Calculated properties

| crystal | space group | method | remark | result | experimental value |
|---|---|---|---|---|---|
| Al₆Co₅Ru | Cmmm, orthorhombic | DFT (r2SCAN) | - | mean atomic volume 12 Å^3/atom | - |
| Hf₄In₃Zr₄ | Immm, orthorhombic | DFT (r2SCAN) | - | L* (CIELAB colour) 77; colour parameter a* 2; CIELAB b* 3; chroma C* 4 | - |
| K3Ac2NpSe6 | C2/m | r2SCAN+rVV10 | - | formation energy from the elements -2.0 eV per atom | - |
| Ca₇Y | Fm3̄m, cubic | DFT (r2SCAN) | - | avg. Bader vol. (Ca) 29.9 Å^3; avg. Bader vol. (Y) 122.8 Å^3 | - |
| CsCdCmSe3 | Cmcm | hybrid DFT (HSE06) | - | calculated electronic band gap 3.0 eV | - |
| RbMnTiSe3 | P21/m | DFT (r2SCAN) | With all its spins parallel, the crystal lies 56 meV per spin above this order in r2SCAN+rVV10, which is far less than in the model. So its spins don't follow the model, and none of these values can be relied on | average spin moment per Mn atom including induced moments 4.53 Bohr magnetons; average spin moment per Ti atom including induced moments 0.81 Bohr magnetons | - |
| Cs₂Pt₃S₆U | Fmmm, orthorhombic | r2SCAN+rVV10 | - | C44 19.9 GPa; C55 11.2 GPa; C66 15.6 GPa | - |
| HfO₇Si₂Tl₂ | P2₁/m, monoclinic | r2SCAN shifted to the HSE06 gap | - | refractive index at 589 nm in a direction 20° from the a axis 1.96; refractive index at 589 nm for light polarized along b 2.03; n(589 nm) at 38° from c 2.05 | - |
| CrMnRh6 | P4/mmm | DFT (r2SCAN) | - | C11 418 GPa; C12 91.7 GPa; C13 172 GPa; C33 344 GPa; C44 172 GPa; C66 86.0 GPa | - |
| CdK₄Np₃O₁₂ | Im3̄m, cubic | r2SCAN+U | - | magnetic moment per atom 0.0 Bohr magnetons per atom | - |
| NaCl-type terbium nitride | - | DFT (r2SCAN) | - | formation energy from the elements -1.9 eV per atom | formation enthalpy -332 kJ/mol (rock salt) |
| Li2YPuF8 | I-4 | r2SCAN shifted to the HSE06 gap | - | long-wavelength limit of the optical refractive index n∞ 1.50; clamped-ion dielectric permittivity ε(∞) 2.25; real part of the complex refractive index at 589 nm 1.51; long-wavelength refractive-index anisotropy 0.020; birefringence Δn at 589 nm 0.021; V-number 91 | - |
| Mo₄NbV₅ | P4/mmm, tetragonal | DFT (r2SCAN) | - | ratio of absorption cross-section to particle volume for a small sphere suspended in water at wavelengths of 400 to 700 nm 10 μm²/μm³; ratio of absorption cross-section to particle volume for a small sphere suspended in water at wavelengths of 700 to 1350 nm 4.1 μm²/μm³ | - |
| Ca₂B₂O₅ (calcium pyroborate) | P1̄, triclinic | DFT (r2SCAN) | - | electron occupation of the 2p subshell per boron atom 1.1; barycentre of the filled part of the B 2p band referenced to the valence band edge Ev -4.41 eV; electron occupation of the 2p subshell per oxygen atom 5.1; barycentre of the filled part of the O 2p band referenced to the valence band edge Ev -2.54 eV | - |
| Cl₄Cs₂F₂Hf | C2/m, monoclinic | r2SCAN+SOC | - | valence-band spin splitting 0.00 meV; valence-band spin-splitting coefficient α 0.00 eV Å; CB spin splitting 0.00 meV; coefficient α of the linear-in-k spin splitting in the conduction band 0.00 eV Å | - |
| YRuGa2 | Pnma | DFT (r2SCAN) | - | ratio of absorption cross-section to particle volume for a small sphere suspended in water at wavelengths of 400 to 700 nm 12 μm²/μm³; ratio of absorption cross-section to particle volume for a small sphere suspended in water at wavelengths of 700 to 1350 nm 4.3 μm²/μm³ | - |